{"formula": "periclase (MgO)", "case": "pair made of an O-site vacancy and a Mg-site vacancy, energetically preferred configuration in each charge state", "xc": "DD-r2SCAN", "remark": "not checked against measurements", "defect relaxation volume for q = 0 [Å^3]": 3.8, "lowest (most negative or least positive) strain derivative of the formation energy among defect orientations, (001) biaxial tension, q = 0 [meV/%]": -122, "upper bound over defect orientations of the formation energy change per unit tensile biaxial strain in the (001) plane, defect charge 0 [meV/%]": -30, "minimum ∂E_form/∂ε over orientations, uniaxial tension along [110] with lateral relaxation, charge state 0 [meV/%]": -57, "strain derivative of the defect formation energy for uniaxial stress along [110] (tensile strain positive), charge state 0, maximum over defect orientations [meV/%]": -14}
{"formula": "zinc-blende AlAs", "sg": "F-43m", "case": "vacancy of As next to interstitial H, in its lowest form at each charge", "xc": "DD-r2SCAN", "remark": "not checked against measurements", "relaxation volume at charge +2, Fermi level at the top of the valence band [Å^3]": 7.7, "relaxation volume of the defect with charge +2, electron chemical potential at the CBM [Å^3]": 1.9, "slope of defect formation energy vs. (001) biaxial tensile strain, charge state +2, Fermi level at VBM [meV/%]": -40, "rate of change of the formation energy with uniaxial-stress tensile strain along [110], q = +2, Fermi energy at the valence band edge, lowest value over orientations [meV/%]": -25, "maximum strain derivative of the defect formation energy over orientations, uniaxial tension along [110], charge state +2, Fermi level at the VBM [meV/%]": -14}
{"formula": "β-Si₃N₄", "case": "interstitial Mn atom, in the lowest-lying minimum on its diffusion path", "xc": "GGA-PBEsol", "remark": "not checked against measurements", "defect relaxation volume for q = 0 [Å^3]": 2.2}
{"formula": "wurtzite GaN", "sg": "P6₃mc", "case": "interstitial Ge atom, in the lowest-lying minimum on its diffusion path", "xc": "r²SCAN", "remark": "a rival form or path lies close; not checked against measurements", "relaxation volume at charge +2, Fermi level at the top of the valence band [Å^3]": 21.1, "relaxation volume of the defect with charge +2, electron chemical potential at the CBM [Å^3]": 32.5}
{"formula": "Ni₂Si", "sg": "Pnma", "case": "substitutional Cl impurity at the Ni site, Ni 4c site with nearest-neighbor Si at 2.29 Å", "xc": "r²SCAN", "relaxation volume in a 192-site supercell [Å^3]": 11.4, "nearest defect atom–Si distance [Å]": 2.14, "off-centre displacement of the Cl defect atom from its site [Å]": 0.60, "Bader charge of the Cl defect atom [e]": -0.83}
{"formula": "zinc-blende GaAs", "sg": "F-43m", "case": "N on As's site next to a vacancy of As, in its lowest form at each charge", "xc": "DD-r2SCAN", "relaxation volume at charge +3, Fermi level at the top of the valence band [Å^3]": -4.1, "relaxation volume of the defect with charge +3, electron chemical potential at the CBM [Å^3]": 50.4, "biaxial strain coefficient of the defect formation energy ((001) plane, tensile positive), lowest value over all orientations, charge state +3, Fermi energy at the valence-band edge [meV/%]": -28, "biaxial strain coefficient of the defect formation energy ((001) plane, tensile positive), highest value over all orientations, charge state +3, Fermi energy at the valence-band edge [meV/%]": 47, "rate of change of the formation energy with uniaxial-stress tensile strain along [110], q = +3, Fermi energy at the valence band edge, lowest value over orientations [meV/%]": -41, "maximum strain derivative of the defect formation energy over orientations, uniaxial tension along [110], charge state +3, Fermi level at the VBM [meV/%]": 27}
{"formula": "4H-SiC", "sg": "P63mc", "case": "O on C's site next to a vacancy of C, in the lowest form on its migration path", "xc": "GGA-PBEsol", "remark": "a rival form or path lies close; not checked against measurements", "relaxation volume at charge +2, Fermi level at the top of the valence band [Å^3]": -1.8, "relaxation volume of the defect with charge +2, electron chemical potential at the CBM [Å^3]": -1.5}
{"formula": "wurtzite AlN", "sg": "P6₃mc", "case": "pair made of an Al-site vacancy and a substitutional Sn impurity at the Al site, in the lowest-lying minimum on its diffusion path", "xc": "HSE", "remark": "a rival form or path lies close; not checked against measurements", "relaxation volume at charge -2, Fermi level at the top of the valence band [Å^3]": 12.2, "relaxation volume of the defect with charge -2, electron chemical potential at the CBM [Å^3]": -1.8}
{"formula": "monoclinic ZrO2", "sg": "P21/c", "case": "Tc on Zr's site, in its lowest form at each charge", "xc": "DD-r2SCAN", "remark": "not checked against measurements", "relaxation volume at charge -1, Fermi level at the top of the valence band [Å^3]": 1.9, "relaxation volume of the defect with charge -1, electron chemical potential at the CBM [Å^3]": 1.6}
{"formula": "alpha-quartz SiO₂", "case": "pair made of an interstitial F atom and a substitutional As impurity at the Si site, energetically preferred configuration in each charge state", "xc": "HSEsol", "remark": "not checked against measurements", "relaxation volume at charge +1, Fermi level at the top of the valence band [Å^3]": 2.3, "relaxation volume of the defect with charge +1, electron chemical potential at the CBM [Å^3]": 19.0}
{"formula": "fcc Au", "case": "substitutional Ta dopant", "xc": "r²SCAN", "remark": "the same calculation in PBEsol missed its lab check", "relaxation volume [Å^3]": 0.3, "strain derivative of the formation energy under tensile biaxial strain in the (111) plane [meV/%]": -2, "slope of defect formation energy vs. axial tensile strain, uniaxial stress in the [100] direction [meV/%]": 0}
{"formula": "Os2Al3", "sg": "I4/mmm", "case": "Os vacancy", "xc": "r²SCAN", "relaxation volume in a 245-site supercell [Å^3]": -1.0, "minimum distance between the vacant lattice site and Al [Å]": 2.43}
{"formula": "alpha-Al2O3", "sg": "R-3c", "case": "C on Al's site next to F on O's site, in its lowest form at each charge", "xc": "DD-r2SCAN", "remark": "not checked against measurements", "relaxation volume at charge +2, Fermi level at the top of the valence band [Å^3]": 2.7, "relaxation volume of the defect with charge +2, electron chemical potential at the CBM [Å^3]": 18.8, "slope of defect formation energy vs. (001) biaxial tensile strain, charge state +2, Fermi level at VBM [meV/%]": 219, "rate of change of the formation energy with uniaxial-stress tensile strain along [100], q = +2, Fermi energy at the valence band edge, lowest value over orientations [meV/%]": 69, "maximum strain derivative of the defect formation energy over orientations, uniaxial tension along [100], charge state +2, Fermi level at the VBM [meV/%]": 93}
{"formula": "diamond-cubic Ge", "sg": "Fd3̄m", "case": "pair made of an interstitial O atom and an interstitial F atom, energetically preferred configuration in each charge state", "xc": "DD-r2SCAN", "relaxation volume at charge -1, Fermi level at the top of the valence band [Å^3]": 16.7, "relaxation volume of the defect with charge -1, electron chemical potential at the CBM [Å^3]": 8.9, "biaxial strain coefficient of the defect formation energy ((001) plane, tensile positive), lowest value over all orientations, charge state -1, Fermi energy at the valence-band edge [meV/%]": -108, "biaxial strain coefficient of the defect formation energy ((001) plane, tensile positive), highest value over all orientations, charge state -1, Fermi energy at the valence-band edge [meV/%]": -96, "rate of change of the formation energy with uniaxial-stress tensile strain along [110], q = -1, Fermi energy at the valence band edge, lowest value over orientations [meV/%]": -91, "maximum strain derivative of the defect formation energy over orientations, uniaxial tension along [110], charge state -1, Fermi level at the VBM [meV/%]": -3}
{"formula": "HfSi", "sg": "Pnma", "case": "Si-on-Hf antisite, lowest-energy structure identified", "xc": "r²SCAN", "relaxation volume in a 96-site supercell [Å^3]": 1.2, "Bader net charge of the silicon atom in the antisite defect [e]": -0.16}
{"formula": "monoclinic HfO2", "sg": "P21/c", "case": "C on O's site next to Ti on Hf's site, in its lowest form at each charge", "xc": "HSE", "remark": "not checked against measurements", "relaxation volume at charge +2, Fermi level at the top of the valence band [Å^3]": -2.4, "relaxation volume of the defect with charge +2, electron chemical potential at the CBM [Å^3]": -2.3, "slope of defect formation energy vs. (001) biaxial tensile strain, charge state +2, Fermi level at VBM [meV/%]": 59, "linear coefficient of E_f(ε) for uniaxial stress in the [100] direction, ε > 0 in tension, charge state +2, εF at the VBM [meV/%]": 11}